Calculated properties

Q: What does PET-OMAD-S (machine-learned potential) give for Ir2AuZn3 (P2/m)?
A: The compression modulus is 193 GPa.

Q: What does GGA-PBEsol give for Ag7Al (I4/mmm)?
A: The compression modulus is 119 GPa.

Q: What does EAM (force field) give for Fe2CoPdNi2 (C2/m)?
A: The compression modulus is 152 GPa.

Task: estimate the r²SCAN result for Sc6Ir5 (Immm).
Answer: compression modulus 149 GPa

Task: estimate the GGA-PBEsol result for V3WCr (C2/m).
Answer: compression modulus 235 GPa

Task: estimate the r²SCAN result for SrCaPd2O6 (Amm2).
Answer: compression modulus 156 GPa

Task: estimate the MACE-MPA-0 (machine-learned potential) result for Ba4AlInSn2As2 (Pm).
Answer: compression modulus 23 GPa

Q: What does rev-vdW-DF2 give for In2Ga2SSe3 (Pm)?
A: The compression modulus is 27 GPa.

Task: estimate the MACE-MPA-0 (machine-learned potential) result for MgAc2O4 (I4/mmm).
Answer: compression modulus 124 GPa

Q: What does GGA-PBEsol give for BaAg2HfSe4 (I222)?
A: The compression modulus is 36 GPa.

Q: What does GGA-PBEsol give for Ca3Pt2Au (Cmmm)?
A: The compression modulus is 72 GPa.

Q: What does SevenNet-l3i5 (machine-learned potential) give for ordered Sc3Te0.5Se0.5 (Amm2)?
A: The compression modulus is 64 GPa.

Task: estimate the r²SCAN result for BaHCl2 (P2/m).
Answer: compression modulus 33 GPa

Task: estimate the r²SCAN+D3(BJ) result for Bi3SbS2Se4 (Pm).
Answer: compression modulus 32 GPa

Task: estimate the GGA-PBEsol result for ZnIn2Se4 (P-42m).
Answer: compression modulus 39 GPa

Q: What does PET-OMAD-S (machine-learned potential) give for Ta3Mo3C5N (P2)?
A: The compression modulus is 306 GPa.